Ge(111):Cl with one Cl on every top-layer Ge atom, plus 3.2 adsorbed Cl per nm², reaction Cl(g) → Cl(surface), 1.25 nm² supercell by RPBE//r²SCAN+rVV10 (remark: r2SCAN+rVV10 missed its lab check on metals; a rebuilt layer, which a real surface needn't reach) -> mean reaction energy between zero coverage and this coverage -1.86 eV